1. hexagonal hafnium diboride (#191), structure type AlB2, tensile axis ∥ [2-1-10], other σ_ij = 0: r2SCAN meta-GGA true tensile stress at 1% strain 5.71 GPa, true tensile stress at 2.5% strain 13.6 GPa, true tensile stress at 5% strain 25.3 GPa, true tensile stress at 7.5% strain 35.1 GPa, true tensile stress at 10% strain 43.2 GPa
2. molybdenum (#229), ordered In-for-Mo substitution (1 per 16 Mo sites), Mo15In (Pm-3m), neutral cell, [100] uniaxial tension with lateral and shear stresses relaxed: DFT (PBEsol) true tensile stress at 12.5% strain 22.4 GPa, true tensile stress at 15% strain 21.6 GPa